Calculated properties

Within PBEsol on r²SCAN+rVV10 geometries, a free-standing (010) slab of polar orthorhombic (Pca21) HfO2 with 6 cation layers (polarization along c, H2O adsorbed on both sides, 1 per side per 26 Å² surface cell) (remark: the same calculation in r2SCAN+rVV10 missed its lab check) is found to have a surface energy (mean of both faces, relative to the crystal and free H2O at 0 K) of 0.7 J m⁻² and a ΔE per adsorbed H2O with respect to the clean film (negative when adsorption is favored) of -1.918 eV.
a freestanding (111)-oriented film of cubic ZrO2 (P-43m, 3 cation layers thick) (symmetry-restricted, without adsorbates) was studied in HSE06 on r²SCAN+rVV10 geometries (remark: not checked against measurements; keeps its phase only while its symmetry is held), where its surface energy (mean of both faces) equals 1.1 J m⁻², its total energy relative to the bulk m-phase (P21/c) equals 633.4 meV per cation and its absolute electrostatic potential energy difference between the vacuum regions on either side of the slab equals 0.05 eV.
an m-Hf0.5Zr0.5O2 (-101) slab in vacuum (P21/c, 8 cation layers) (Hf and Zr occupying alternate planes, +3% equibiaxial strain, adsorbate-free) was studied in r²SCAN+rVV10 (remark: not checked against measurements), where its surface energy (mean of both faces, relative to the equally strained crystal) equals 1.6 J m⁻², its energy difference ΔE relative to the undeformed monoclinic (P21/c) bulk crystal equals 525.0 meV per cation, its E_bulk(parent crystal, same strain) − E_bulk(monoclinic P21/c, unstrained) equals 72.5 meV per cation and its absolute electrostatic potential energy difference between the vacuum regions on either side of the slab equals 0.00 eV.